Calculated properties

Nb2AlN [P63/mmc], -1.2% biaxial strain in the (10-10) plane | MACE-MPA-0 (machine-learned potential) | E_strain 2.862 meV per atom | average in-plane stress (σxx + σyy)/2 (tensile > 0) -2.792 GPa
ordered Sr5N2Se0.5S1.5 [P1, #1], -1% biaxial strain parallel to (010) | AM05 | electron effective mass 0.28 m_e
ZnLaCa [I4mm, #107] | WC (remark: doubtful: it includes the strain energy of another functional's geometry) | ΔHf -0.16 eV atom⁻¹
Ta6W5Nb [Immm], -1.5% biaxial strain in the (001) plane, other dimensions held | HSE | computed VBM–CBM gap 0.00 eV
ZrCrN2 [C2/m, #12], up-up-down spin configuration | HSE | computed VBM–CBM gap 0.00 eV
Pd3Si4 [R-3m, #166], +2.4% biaxial strain parallel to (0001) | r²SCAN | DOS near EF (about ±0.2 eV) 0.302 states/eV per atom | E_strain 12.71 meV per atom | average in-plane stress (σxx + σyy)/2 (tensile > 0) 5.411 GPa
SrCsH3 [Pm-3m, #221], uniaxially strained by +1% along [001] | r²SCAN (remark: without LO-TO splitting) | highest phonon wavenumber at q = 0 (without LO–TO splitting) 1052 cm-1
Sc2Ni2Zn [Immm], -1.5% biaxial strain in the (010) plane | r²SCAN | unit-cell parameter a 4.018 Å | unit cell dimension b 5.218 Å | unit-cell parameter c 7.361 Å | ρ 5.869 g/cm³ | average distance from each atom to its closest neighbor 2.477 Å | shortest Zn nearest-neighbour distance 2.466 Å
Nb5WCo4 [P4/mmm], +1.5% uniaxial strain along [001] | SOGGA | DOS near EF (about ±0.2 eV) 1.177 states/eV per atom | E_strain 2.619 meV per atom | axial stress under uniaxial loading (tensile positive) 3.723 GPa
ScHg2RbTe4 [I222, #23] | r²SCAN | ΔHf -0.75 eV atom⁻¹
Cu4Pt3 [R3m, #160], -1% biaxial strain parallel to (0001) | HSE12s | DOS near EF (about ±0.2 eV) 0.302 states/eV per atom
ZrSr2O2Se2 [I4/mmm, #139] | mBEEF | ΔHf -2.77 eV atom⁻¹
A15 Cr3Rh [Pm-3n] | r²SCAN-L | DOS near EF (about ±0.2 eV) 1.648 states/eV per atom
NbTiCr2N4 [P2/m, #10], spin-parallel state | HSE | computed VBM–CBM gap 0.00 eV
PbFBr, 2D form | DFT-LDA | reciprocal of the direction-averaged inverse hole effective mass 0.841 m_e | average two-dimensional elastic modulus E2D 52.97 N/m
Zn5PbSe6 [P3m1, #156] | SevenNet-0 (machine-learned potential) | compression modulus 50 GPa